Computed values

r2SCAN + SOC run on Cu2CeTl2S4 (space group C2/m, No. 12) finished: hole-band spin splitting = 0.00 meV, valence-band spin-splitting coefficient α = 0.00 eV Å, energy separation of the spin-split conduction bands = 0.00 meV, spin-splitting coefficient αCB = 0.00 eV Å
r²SCAN run on AlRhCoHf (space group F-43m, No. 216) finished: average Bader volume per Hf atom = 12.4 Å3, average Bader volume per Co atom = 15.7 Å3, average Bader volume per Rh atom = 22.7 Å3, average Bader volume per Al atom = 7.9 Å3
r2SCAN+rVV10 run on Fr2CuAmBr6 (space group Fm-3m) finished: magnetic moment per atom = 0.6 μB/atom
r2SCAN+U+rVV10 run on VInBr4 (space group C2/m, No. 12) finished: modulus of the vanadium nuclear quadrupole coupling e²Qq/h = 0.598 MHz, position of the highest-frequency peak in the vanadium NQR spectrum = 0.117 MHz
r2SCAN+rVV10 run on La2CaP2 (space group P4/mbm, No. 127) finished: ⟨q_Bader⟩(La) = 1.38 e, ⟨q_Bader⟩(P) = -1.81 e
r2SCAN+rVV10 run on AuK3Te (space group Cmcm, No. 63) finished: E_above_hull = 54 meV atom⁻¹, E_coh per atom = 2.59 eV atom⁻¹, density = 3.79 g/cm^3, formation energy with SOC = -0.749 eV atom⁻¹
r2SCAN+rVV10 run on Ba2USe2S2 (space group I4/mmm) finished: reflectivity (450 nm) = 25 %, reflectivity (550 nm) = 22 %, reflectivity (633 nm) = 20 %, reflectivity (650 nm) = 20 %
r²SCAN run on PdNiLaSi2 (space group I-4m2, No. 119) finished: reflectivity (450 nm) = 43 %, reflectivity (550 nm) = 40 %, reflectivity (633 nm) = 42 %, reflectivity (650 nm) = 44 %
r²SCAN run on K4Cd2PbSn (space group Amm2) finished: VB1–VB2 splitting = 0.45 eV
r²SCAN run on CuLiNaH3 (space group P21/m, No. 11) finished: electron effective mass at 8° from [101] = 0.36 mₑ, [10−1]-direction electron mass = 0.84 mₑ, effective mass of electrons along the crystallographic b axis = 0.92 mₑ
r²SCAN run on Ni5Hf (space group Cmmm, No. 65) finished: magnetic moment per atom = 0.2 μB/atom
r2SCAN+U run on TiYF6 (space group Immm, No. 71) finished: E_above_hull = 56 meV atom⁻¹, density = 2.91 g/cm^3